Computed values

| compound | system | functional | remark | result |
|---|---|---|---|---|
| surface product of (t-BuN)2Mo(NMe2)2 + O-H* → O-Mo(N-t-Bu)2(NMe2)* + NHMe2 on a-HfO2 with 6.7 OH sites per square nanometer | reaction Mo(NtBu)2(NMe2)* + H2 → MoH(NtBu)(NHtBu)(NMe2)*, cell footprint 2.39 nm² | ωB97M-V//r²SCAN+rVV10 | not checked against measurements; one patch of a glass that a learned potential made; other bonds change too; the reference surface relaxed to a lower form | activation barrier from the adsorbed state 1.51 eV; ΔE_TS (vs. separated reactants) 1.42 eV; ΔE_r for forming the adsorbed products from the non-interacting reactants -0.02 eV |
| clean (100)-oriented TiN surface | reaction MoO2(acac)2 → C10H13MoO6* + H* (by C-H scission, on the surface's metal atoms; MoO2(acac)2 = bis(acetylacetonato)dioxomolybdenum), cell footprint 1.78 nm² | RPBE//r²SCAN+rVV10 | r2SCAN+rVV10 missed its lab check on barriers; crowded by its periodic images; the adsorbed molecule has a nearly broken bond | activation barrier from the adsorbed state 1.56 eV |
| Si(100)-(2×1), with one H on each dimer atom, carrying the product of RuO4 → RuO3* + O* (with further changes of bonds, opening one of the surface's Si-Si bonds, with one of its O inserted into a bond of the surface) | reaction RuO(μ-O)2* + H2 → RuH(OH)(μ-O)2*, 1.18 nm² cell | optB88-vdW//r²SCAN+rVV10 | not checked against measurements; its electronic state is in doubt; the precursor's own reaction is doubtful; the reference surface relaxed to a lower form; the surface rearranged as it relaxed | activation barrier from the adsorbed state 0.22 eV; ΔE_TS (vs. separated reactants) 0.13 eV; largest E_a from a path minimum 1.22 eV |
| bare W(110) | reaction C6H9* + H2O → BuCCH + OH* at a full inhibitor layer of 1-hexyne (bound by BuCCH → C6H9* + ½ H2; 5.4 per nm²), 1.48 nm² cell | rev-vdW-DF2//r²SCAN+rVV10 | r2SCAN+rVV10 missed its lab check on layers' densities and losses | activation barrier from the adsorbed state 0.37 eV; ΔE_TS (vs. separated reactants) 0.04 eV; ΔE_r for forming the adsorbed products from the non-interacting reactants -1.44 eV; overall energy change of reaction from isolated reactants to isolated products 2.69 eV; E_des of the gaseous product 4.13 eV |
| bare Ru(0001) surface | reaction C8H10N* + H2 → PhNMe2 + H* at a full inhibitor layer of N,N-dimethylaniline (bound by PhNMe2 → C8H10N* + ½ H2; 1.9 per nm²), cell footprint 1.57 nm² | rev-vdW-DF2//r²SCAN+rVV10 | r2SCAN+rVV10 missed its lab check on layers' densities and losses; a lower path may exist; the saddle may be that of another motion | activation barrier from the adsorbed state 0.47 eV; ΔE_TS (vs. separated reactants) 0.37 eV; largest E_a from a path minimum 0.90 eV |
| β-Si3N4(0001) surface with 6.0 Cl atoms and 6.0 NH groups per nm² | reaction N-H* + RuCp2 → N-Ru(C5H5)* + CpH (RuCp2 = bis(cyclopentadienyl)ruthenium), cell footprint 1.50 nm² | HSE06-D3(BJ)//r²SCAN+rVV10 | r2SCAN+rVV10 missed its lab check on barriers; a higher saddle may lie on the way | activation barrier from the adsorbed state 5.04 eV; ΔE_TS (vs. separated reactants) 4.53 eV |
| amorphous Al2O3 surface with an OH density of 7.2 nm⁻² | reaction O-H* + Hf(OiPr)4 → O-Hf(OiPr)3* + iPrOH (Hf(OiPr)4 = tetraisopropoxohafnium), cell footprint 2.22 nm² | HSE06-D3(BJ)//r²SCAN+rVV10 | r2SCAN+rVV10 missed its lab check on barriers; a lower path may exist; includes a surface proton's move; one patch of a glass that a learned potential made; the slab has a lower form | activation barrier from the adsorbed state 0.45 eV |
| Cu2O(100) with 5.6 bridging OH per nm² (a model of copper's native oxide), carrying the product of O-H* + Ru(EtCp)(NC4H4) → O-Ru(EtCp)* + pyrrole | reaction Ru(EtCp)* + H2 → RuH(EtCp)* + H* (with that H on an atom that held the fragment), 1.43 nm² cell | optB88-vdW//r²SCAN+rVV10 | not checked against measurements; a lower path may exist; the precursor's own reaction is doubtful | activation barrier from the adsorbed state 1.10 eV; ΔE_TS (vs. separated reactants) 0.97 eV |
| clean (100)-oriented TiC surface | reaction Ru(tmm)(CO)3 → C7H5O3Ru* + H* (by C-H scission; Ru(tmm)(CO)3 = tricarbonyl(trimethylenemethane)ruthenium), cell footprint 1.21 nm² | RPBE//r²SCAN+rVV10 | r2SCAN+rVV10 missed its lab check on barriers; a lower, reacted state exists | activation barrier from the adsorbed state 1.80 eV |
| methylated a-SiO2 representing SiOCH, with surface densities of 2.8 nm⁻² for Si-CH3 and 1.4 nm⁻² for OH | reaction OH* + PhPO3H2 → C6H6O3P* + H2O (PhPO3H2 = phenylphosphonic acid), cell footprint 1.45 nm² | ωB97M-V//r²SCAN+rVV10 | r2SCAN+rVV10 missed its lab check on barriers; a higher saddle may lie on the way; one patch of a glass that a learned potential made; the slab may have a lower form | activation barrier from the adsorbed state 0.98 eV; ΔE_TS (vs. separated reactants) -0.48 eV |
| bare Cu(111) surface | reaction TiI4 → TiI3* + I*, cell footprint 0.88 nm² | RPBE//r²SCAN+rVV10 | r2SCAN+rVV10 missed its lab check on barriers | activation barrier from the adsorbed state 0.13 eV; ΔE_TS (vs. separated reactants) 0.02 eV |
| bare Pt(111) surface | reaction C4H9S* → C4H9* + S* at a full inhibitor layer of butanethiol (bound by BuSH → C4H9S* + ½ H2; 5.4 per nm²), cell footprint 1.67 nm² | RPBE//r²SCAN+rVV10 | r2SCAN+rVV10 missed its lab check on layers' densities and losses; the reference surface relaxed to a lower form | energy barrier 0.98 eV |
| Si0.5Ge0.5(100)-(2×1), with one H on each dimer atom | reaction Si-H* + MoCl5 → Si-Cl* + MoHCl4, 1.22 nm² cell | r²SCAN+rVV10 | this method missed its lab check on barriers; one random arrangement of the alloy; the saddle may be that of another motion | activation barrier from the adsorbed state 0.60 eV; ΔE_TS (vs. separated reactants) -0.24 eV |
| clean (110)-oriented NiAl surface | reaction Ru(dmbd)(CO)3 → C9H9O3Ru* + H* (by C-H scission; Ru(dmbd)(CO)3 = tricarbonyl(2,3-dimethylbutadiene)ruthenium), cell footprint 0.92 nm² | RPBE//r²SCAN+rVV10 | r2SCAN+rVV10 missed its lab check on barriers; other bonds change too; the adsorbed molecule has a nearly broken bond | activation barrier from the adsorbed state 1.21 eV |
| clean C54-TiSi2(001) | reaction Hf(MeCp)2Me(OMe) → Hf(MeCp)2Me* + OMe* (Hf(MeCp)2Me(OMe) = methoxo(methyl)bis(methylcyclopentadienyl)hafnium), cell footprint 1.57 nm² | optB88-vdW//r²SCAN+rVV10 | r2SCAN+rVV10 missed its lab check on barriers; a lower, reacted state exists; the saddle may be that of another motion; the slab has a lower form | activation barrier from the adsorbed state 0.24 eV |
| amorphous MoO3 with 4.1 OH per nm² (a model of molybdenum's native oxide) | reaction O-H* + HfCl4 → O-HfCl3* + HCl at a full inhibitor layer of ethanol (bound by EtOH + OH* → C2H5O* + H2O; 3.4 per nm²), 1.46 nm² cell | ωB97M-V//r²SCAN+rVV10 | not checked against measurements; from a constrained structure, not a true saddle; its electronic state is in doubt; one patch of a glass that a learned potential made | activation barrier from the adsorbed state 1.04 eV |
| amorphous Si2N2O with 1.7 NH2, 3.4 OH and 3.4 NH per nm² | reaction N-H* + Mo(PhEt)2 → N-Mo(PhEt)(PhEt·H)* (Mo(PhEt)2 = bis(ethylbenzene)molybdenum), 1.18 nm² cell | rev-vdW-DF2//r²SCAN+rVV10 | r2SCAN+rVV10 missed its lab check on barriers; a lower path may exist; crowded by its periodic images; its edge-sharing tetrahedra may be unusually reactive; one patch of a glass that a learned potential made; the slab has a lower form | activation barrier from the adsorbed state 2.22 eV; ΔE_TS (vs. separated reactants) 1.41 eV |
| AlN(0001), with NH2 on three in four of the top Al atoms and NH3 on the rest, carrying the product of N-H* + MoO2(acac)2 → N-MoO(OH)(acac)2* | reaction MoO(OH)(acac)2* + H2 → (MoO(OH)(acac)2·H2)* (with its H-H bond parted), cell footprint 1.00 nm² | r²SCAN+rVV10 | not checked against measurements; the path was followed in a higher electronic state; the polar slab has an unscreened field; the precursor's own reaction is doubtful; the reference surface relaxed to a lower form | activation barrier from the adsorbed state 1.66 eV; ΔE_TS (vs. separated reactants) 1.53 eV |
| bare Co(0001) | reaction HfCpCl3 → HfCl3* + C5H5* (HfCpCl3 = trichloro(cyclopentadienyl)hafnium), 0.84 nm² cell | RPBE//r²SCAN+rVV10 | r2SCAN+rVV10 missed its lab check on barriers; from a constrained structure, not a true saddle | activation barrier from the adsorbed state 0.92 eV; ΔE_TS (vs. separated reactants) 1.34 eV |
| Ge(100)-2×1:H, with a single H on every dimer atom | reaction Ge-H* + HfCl4 → Ge-HfCl3* + HCl, cell footprint 1.28 nm² | rev-vdW-DF2//r²SCAN+rVV10 | r2SCAN+rVV10 missed its lab check on barriers | activation barrier from the adsorbed state 1.40 eV; ΔE_TS (vs. separated reactants) 0.94 eV |
| hydroxylated (0001) face of hexagonal La2O3 at an areal OH density of 10.0 nm⁻² | reaction C4H9S* + H* → BuSH at a full inhibitor layer of butanethiol (bound by BuSH + OH* → C4H9S* + H2O; 5.8 per nm²), cell footprint 1.20 nm² | ωB97M-V//r²SCAN+rVV10 | r2SCAN+rVV10 missed its lab check on layers' densities and losses; the slab has a lower form; the surface has many forms, and lower ones may exist | energy barrier 0.99 eV; reaction energy before product desorption 0.80 eV; energy of reaction to the separated products 1.87 eV; E_des of the gaseous product 1.07 eV |
| wurtzite CoO(0001) with 5.7 bridging OH per nm² (a model of cobalt's native oxide), carrying the product of O-H* + RuCpEt(CO)2 → O-RuEt(CO)2* + CpH | reaction RuEt(CO)2* + H2 → RuH(CO)2* + C2H6, cell footprint 1.40 nm² | r²SCAN+rVV10 | not checked against measurements; a higher saddle may lie on the way | activation barrier from the adsorbed state 0.81 eV; ΔE_TS (vs. separated reactants) 0.69 eV |
| amorphous WO3 with 4.1 OH per nm² (a model of tungsten's native oxide), carrying the product of MoO2(acac)2 → MoO2(acac)* + acac* | reaction MoO2(acac)* + H2 → (MoO2(acac)·H2)* (with its H-H bond parted), cell footprint 1.46 nm² | optB88-vdW//r²SCAN+rVV10 | not checked against measurements; a spin crossing wasn't calculated; one patch of a glass that a learned potential made; the path was followed in a higher electronic state; the precursor's own reaction is doubtful | activation barrier from the adsorbed state 1.69 eV; ΔE_TS (vs. separated reactants) 1.58 eV |
| bare Mo(110) surface | reaction Hf(MeCp)2Me2 → Hf(MeCp)Me2* + MeCp* (Hf(MeCp)2Me2 = dimethylbis(methylcyclopentadienyl)hafnium), cell footprint 1.12 nm² | RPBE//r²SCAN+rVV10 | r2SCAN+rVV10 missed its lab check on barriers; a higher saddle may lie on the way; crowded by its periodic images; the adsorbed molecule has a nearly broken bond; the saddle covers only part of the step; the saddle may be that of another motion | activation barrier from the adsorbed state 0.29 eV |
| amorphous TiO2 with 4.1 OH per nm², carrying the product of O-H* + Mo(MeCp)(CO)2(NO) → O-Mo(CO)2(NO)* + MeCpH | reaction Mo(CO)2(NO)* + H2 → Mo(CO)(NO)(H2)* + CO, cell footprint 1.46 nm² | HSE06-D3(BJ)//r²SCAN+rVV10 | not checked against measurements; one patch of a glass that a learned potential made | activation barrier from the adsorbed state 2.00 eV; ΔE_TS (vs. separated reactants) 1.58 eV; ΔE_r for forming the adsorbed products from the non-interacting reactants 1.06 eV; overall energy change of reaction from isolated reactants to isolated products 1.20 eV; E_des of the gaseous product 0.14 eV |
| hydroxylated rutile SnO2 (110) slab with 4.7 terminal OH/nm² and 4.7 bridging OH/nm² | reaction O-H* + MoOCl4 → O-MoCl4(OH)*, cell footprint 1.29 nm² | HSE06-D3(BJ)//r²SCAN+rVV10 | r2SCAN+rVV10 missed its lab check on barriers; a lower, reacted state exists; includes a surface proton's move; other bonds change too; sensitive to the slab's thickness; the saddle may be that of another motion | activation barrier from the adsorbed state 1.02 eV |